DFT-HSE06 gives the (001) triclinic Ga<sub>2</sub>Mg<sub>5</sub>Rh<sub>4</sub> surface in P-1 (slab thickness = 7.5 Å) a work function of 3.9 eV.

optB88-vdW gives a neutral vacancy on the gold sublattice (site 3 of 3) in tetragonal Au<sub>4</sub>Ga<sub>3</sub>Y<sub>2</sub>Zn in P-4m2 (30-atom supercell, elemental reference states) (remark: doubtful: it includes the strain energy of another functional's geometry) a defect formation energy of 0.8 eV.